DFT results

* B2 iron monosilicide, pressure: 9 GPa: HSE03 (remark: doubtful: the average over energy may be far from the value at the Fermi level itself, and can even change the other way) density of states within about 0.2 eV of the Fermi level 0.099 states/eV per atom
* AgTi4SnC2 [#187]: mBEEF density of states within about 0.2 eV of the Fermi level 0.573 states/eV per atom
* WRh [P4/mmm]: HSE06 density of states within about 0.2 eV of the Fermi level 0.355 states/eV per atom, mean Fermi velocity 9.459 10⁵ m/s
* HfTaNbC3 [#107]: LDA density of states within about 0.2 eV of the Fermi level 0.309 states/eV per atom